formula, space group, case, theory, result
Rb2TlGaSn4, "Cc, #9", -, DFT-r2SCAN, net moment 0.00 μB per atom
Ag2GaVO2(AsO4)2, Pna21, (100) surface, r2SCAN+rVV10, ionization potential 6.74 eV
BaSr3Mn4O12, R-3m, -, "HSE06, on the structure from r2SCAN, of the electrons alone, at long wavelengths", refractive index 2.746; birefringence 0.003
Cs8AuTl6In5, "P63/m, #176", -, r2SCAN+rVV10, net moment 0.00 μB per atom